At the r2SCAN+rVV10 level, Mo5P3 (P63/mcm) shows a calculated energy band gap of 0.0 eV.
According to r2SCAN+rVV10, Cd1 I2 O1 (P-1, triclinic) has a calculated energy band gap of 2.6 eV.
According to DFT (r2SCAN), Cs2 Eu1 O2 (P-1, triclinic) has a calculated energy band gap of 0.0 eV.
At the DFT (r2SCAN) level, Mo1 Nb2 O6 (P2_1/c, monoclinic) shows a calculated energy band gap of 0.4 eV.
At the hybrid DFT (HSE06) level, Cd1 F3 Na3 O1 (P4/mmm, tetragonal) shows a calculated energy band gap of 2.1 eV.
At the hybrid DFT (HSE06) level, As1 Cd1 K4 P1 (R3m, rhombohedral) shows a calculated energy band gap of 1.3 eV.
According to DFT (r2SCAN), Al1 Mn2 Ru2 (I4/mmm, tetragonal) has a calculated energy band gap of 0.0 eV.
At the hybrid DFT (HSE06) level, FeAsTe (P21/c) shows a calculated energy band gap of 1.5 eV.